DFT results

| crystal | system | theory | remark | result |
|---|---|---|---|---|
| the reaction SiH2Cl2* → SiH2Cl* + Cl* on Si-terminated TaSi2(10-12) precovered with 11.8 Si per nm² | 1.53 nm² cell | harmonic transition-state theory on RPBE//rev-vdW-DF2 | - | log10(k_rev/s⁻¹) at 300 °C, per site at unit coverages -5.2; log₁₀ of the surface reaction probability per collision from the gas phase at 300 °C -13.9 |
| Pca2₁ Hf₀.₅Zr₀.₅O₂ with 6.25% Al on cation sites and 3.12% H on anion sites | zero external stress, single Hf₁₅Zr₁₅Al₂O₆₂H₂ SQS cell, lowest-lying free (unconstrained) switching path found, 32-f.u. cell | r2SCAN meta-GGA | not checked against measurements | polarization switching barrier 40.8 meV per formula unit |